{"formula": "CuInSe2", "sg": "I-42m", "experimental value": "CuInSe2 (I-42d): cohesive energy 3.239 eV per atom (heat of atomization), density 5.75 g/cm³", "xc": "r2SCAN+rVV10", "distance to the convex hull [meV per atom]": 92, "E_coh [eV/atom]": 3.49, "crystal density [g/cm³]": 5.45}